Simulation summary

Formula, Space group, System, Theory, Remark, Result
Sr-Pd-Sn compound Sr3Pd4Sn7, P-1, -, r²SCAN, -, lattice constant a 4.617 Å; lattice constant b 8.943 Å; lattice constant c 9.137 Å
Hf3Ti2S5Se5, Cm, -, r2SCAN+D3(BJ), -, formation energy -1.59 eV per atom
In6TeS2Se3, Cm, "sheet, 1 layer", HSE06+D3(BJ), doubtful: it includes the strain energy of another functional's geometry, formation energy -0.49 eV per atom
NiCuAl2, R3m, "(11-20) surface, 8.2 Å film", GGA-PBEsol, -, density of states within about 0.2 eV of the Fermi level 0.557 states/eV per atom